compound  case  functional  remark  Bader charge of the reacting Li atom at the transition state [e]  Bader charge of the reacting F atom at the transition state [e]  Bader charge of the reacting B atom at the transition state [e]  Bader charge of the reacting N atom at the transition state [e]
LiF (100) surface  ligand transfer F* + B(NMe2)3 → NMe2* + BF(NMe2)2, which hands NMe2 to a top Li atom (originally bonded to 5 F), 1.18 nm² supercell  r²SCAN+rVV10  the saddle may be that of another motion  0.91  -0.91  2.32  -1.23